The reaction Ge-S + HBr → Ge-Br + H-S of one molecule with one Ge-S bond in amorphous GeS2 (at one 2.21 Å bond picked for a low transition state, with the attacked Ge bonded to 4 S, and the leaving S to 2 Ge at an angle of 99° to the bond) was studied in transition-state theory on r²SCAN+rVV10 (remark: not checked against measurements; a learned potential made the glass; the attacked bond doesn't fully break; no tunnelling or back reaction), where its log₁₀(k_0/s⁻¹) at 900 °C, with the zero-point term absorbed into the prefactor k_0 equals 12.5.
The reaction Si-O + CH3OH → Si-OCH3 + H-O of one molecule with one Si-O bond in HfSiO4 in the amorphous state (at one 1.63 Å bond picked as typical, with the attacked Si bonded to 4 O, and the leaving O to 1 Si and 1 Hf at an angle of 137° to the bond) was studied in transition-state theory on r²SCAN+rVV10 (remark: not checked against measurements; a learned potential made the glass; other bonds change too; the highest of 2 saddles; includes the molecule's move from another atom, where it may react more easily; the attacked bond doesn't fully break; a higher saddle may lie on the way; no tunnelling or back reaction), where its log₁₀(k_0/s⁻¹) at 25 °C, with the zero-point term absorbed into the prefactor k_0 equals 12.2, its log₁₀(k_0/s⁻¹) at 400 °C, with the zero-point term absorbed into the prefactor k_0 equals 12.4 and its log₁₀(k_0/s⁻¹) at 900 °C, with the zero-point term absorbed into the prefactor k_0 equals 12.5.
The reaction La-O + NH3 → La-NH2 + H-O of one molecule with one La-O bond in La2Si2O7 in the amorphous state (at one 2.16 Å bond picked for a low transition state and for a low product, with the attacked La bonded to 6 O, and the leaving O to 3 La at angles of 127° and 138° to the bond) was studied in transition-state theory on r²SCAN+rVV10 (remark: not checked against measurements; a learned potential made the glass; rough, as the saddle's unstable mode wasn't resolved; the attacked bond doesn't fully break; no tunnelling or back reaction), where its log₁₀(k_0/s⁻¹) at 25 °C, with the zero-point term absorbed into the prefactor k_0 equals 14.5, its log₁₀(k_0/s⁻¹) at 400 °C, with the zero-point term absorbed into the prefactor k_0 equals 13.6 and its log₁₀(k_0/s⁻¹) at 900 °C, with the zero-point term absorbed into the prefactor k_0 equals 13.3.
The reaction Si-O + HBr → Si-Br + H-O of one molecule with one Si-O bond in amorphous Si4O5N2 (at one 1.66 Å bond picked as typical, with the attacked Si bonded to 3 O and 1 N, and the leaving O to 2 Si at an angle of 93° to the bond) was studied in transition-state theory on r²SCAN+rVV10 (remark: not checked against measurements; a learned potential made the glass; the attacked bond doesn't fully break; no tunnelling or back reaction), where its log₁₀(k_0/s⁻¹) at 900 °C, with the zero-point term absorbed into the prefactor k_0 equals 13.1.
Within transition-state theory on r²SCAN+rVV10, the reaction Ta-N + NH3 → Ta-NH2 + H-N of one molecule with one Ta-N bond in Ta3N5 in the amorphous state (at one 2.04 Å bond picked as typical, with the attacked Ta bonded to 6 N, and the leaving N to 4 Ta at angles of 99°, 112° and 127° to the bond) (remark: not checked against measurements; a learned potential made the glass; other bonds change too; includes the molecule's move from another atom, where it may react more easily; the attacked bond doesn't fully break; no tunnelling or back reaction) is found to have a log₁₀(k_0/s⁻¹) at 25 °C, with the zero-point term absorbed into the prefactor k_0 of 15.6, a log₁₀(k_0/s⁻¹) at 400 °C, with the zero-point term absorbed into the prefactor k_0 of 14.2 and a log₁₀(k_0/s⁻¹) at 900 °C, with the zero-point term absorbed into the prefactor k_0 of 13.9.
The reaction In-O + NH3 → In-NH2 + H-O of one molecule with one In-O bond in InGaZnO4 in the amorphous state (at one 2.19 Å bond picked as typical, with the attacked In bonded to 6 O, and the leaving O to 4 In at angles of 108°, 112° and 139° to the bond) was studied in transition-state theory on r²SCAN+rVV10 (remark: not checked against measurements; a learned potential made the glass; the attacked bond doesn't fully break; no tunnelling or back reaction), where its log₁₀(k_0/s⁻¹) at 25 °C, with the zero-point term absorbed into the prefactor k_0 equals 15.0, its log₁₀(k_0/s⁻¹) at 400 °C, with the zero-point term absorbed into the prefactor k_0 equals 13.9 and its log₁₀(k_0/s⁻¹) at 900 °C, with the zero-point term absorbed into the prefactor k_0 equals 13.5.
Within transition-state theory on r²SCAN+rVV10, the reaction Si-O + HCl → Si-Cl + H-O of one molecule with one Si-O bond in amorphous SiO2 of low density (at one 1.62 Å bond picked for a low transition state, with the attacked Si bonded to 4 O, and the leaving O to 2 Si at an angle of 129° to the bond) (remark: not checked against measurements; the glass is a bond-switching model; the attacked bond doesn't fully break; no tunnelling or back reaction) is found to have a log₁₀(k_0/s⁻¹) at 25 °C, with the zero-point term absorbed into the prefactor k_0 of 12.3, a log10(k/s⁻¹) at 400 °C, with the molecule already next to the bond of 4.7, a reaction rate per bond at 400 °C in equilibrium with a gas reservoir at 1 bar (log10 of the value in s⁻¹) of 0.8, a log₁₀(k_0/s⁻¹) at 400 °C, with the zero-point term absorbed into the prefactor k_0 of 11.8, a log10(k/s⁻¹) at 900 °C, with the molecule already next to the bond of 7.5 and a reaction rate per bond at 900 °C in equilibrium with a gas reservoir at 1 bar (log10 of the value in s⁻¹) of 2.9.
The reaction Si-O + HBr → Si-Br + H-O of one molecule with one Si-O bond in amorphous SiOCN with 11 at.% H (Si40O40N18C10H14 model) (at one 1.62 Å bond picked as typical, with the attacked Si bonded to 3 O and 1 N, and the leaving O to 2 Si at an angle of 120° to the bond) was studied in transition-state theory on r²SCAN+rVV10 (remark: not checked against measurements; the glass is a bond-switching model; the highest of 2 saddles; the attacked bond doesn't fully break; the search may have missed a lower form; no tunnelling or back reaction), where its log₁₀(k_0/s⁻¹) at 25 °C, with the zero-point term absorbed into the prefactor k_0 equals 12.4, its log10(k/s⁻¹) at 400 °C, with the molecule already next to the bond equals -9.7, its reaction rate per bond at 400 °C in equilibrium with a gas reservoir at 1 bar (log10 of the value in s⁻¹) equals -13.7, its log₁₀(k_0/s⁻¹) at 400 °C, with the zero-point term absorbed into the prefactor k_0 equals 12.3, its log10(k/s⁻¹) at 900 °C, with the molecule already next to the bond equals -0.4 and its reaction rate per bond at 900 °C in equilibrium with a gas reservoir at 1 bar (log10 of the value in s⁻¹) equals -5.5.